compound	case	method	remark	molecular layer thickness, taken as the vertical distance from the uncoated surface's top atom to the layer's top atom, H not counted [angstrom]
unpassivated (001) face of β-Mo2N	ordered monolayer of the thiol C18H38S (R-SH → RS* + ½ H2, R = octadecyl), 5.54 molecules/nm², 1 per cell	rev-vdW-DF2	this kind of calculation missed its lab check; r2SCAN+rVV10's magnetism here may be an artefact	23.0
bare Ta(110)	ordered monolayer of the thiol C12H10S (R-SH → RS* + ½ H2, R = biphenyl-4-yl), 4.35 molecules per nm², 2 per cell	rev-vdW-DF2	this kind of calculation missed its lab check	10.3
(0001) face of bare rhenium	ordered monolayer of the phosphonic acid C8H19O3P (R-PO(OH)2 → RPO3H* + ½ H2, R = octyl), 3.81 molecules/nm², 1 per cell	rev-vdW-DF2	this kind of calculation missed its lab check	9.9
bare Ni(111)	ordered monolayer of the thiol C12H10S (R-SH → RS* + ½ H2, R = biphenyl-4-yl), 3.21 molecules per nm², 1 per cell	rev-vdW-DF2	this kind of calculation missed its lab check	7.6
pristine AlN(10-10)	ordered monolayer of the thiol C2H6S (R-SH → RS* + H*, R = ethyl, H* on a surface anion), 2.59 molecules/nm², 2 per cell	rev-vdW-DF2	this kind of calculation missed its lab check	3.8
clean anatase TiO2(101) surface	ordered monolayer of the phosphonic acid C12H24F3O3P (R-PO(OH)2 → RPO3H* + H*, R = 12,12,12-trifluorododecyl, H* on a surface anion), 3.45 molecules/nm², 2 per cell	rev-vdW-DF2	this kind of calculation missed its lab check	13.2
pristine TiN(100)	ordered monolayer of the amine C10H6F17N (R-NH2 → RNH2*, R = 1H,1H,2H,2H-perfluorodecyl), 3.2 molecules/nm², 2 per cell	rev-vdW-DF2	this kind of calculation missed its lab check	13.5
(110) face of bare tungsten	ordered monolayer of the carboxylic acid C7H6O2 (R-COOH → RCOO* + ½ H2, R = phenyl), 4.04 molecules/nm², 2 per cell	rev-vdW-DF2	this kind of calculation missed its lab check; a carboxylate has bent over, and binds through its carbon too; a ring has leant over, and binds through its carbons	5.4
unpassivated (010) face of β-Ga2O3	ordered monolayer of the thiol C6H6S (R-SH → RS* + H*, R = phenyl, H* on a surface anion), 1.46 molecules/nm², 1 per cell	rev-vdW-DF2	this kind of calculation missed its lab check	4.1
(111) face of bare rhodium	ordered monolayer of the carboxylic acid C12H24O2 (R-COOH → RCOO* + ½ H2, R = undecyl), 5.36 molecules/nm², 1 per cell	rev-vdW-DF2	this kind of calculation missed its lab check	16.7
pristine MgO(100)	ordered monolayer of the carboxylic acid C9H18O2 (R-COOH → RCOO* + H*, R = octyl, H* on a surface anion), 3.25 molecules/nm², 2 per cell	rev-vdW-DF2	this kind of calculation missed its lab check	8.6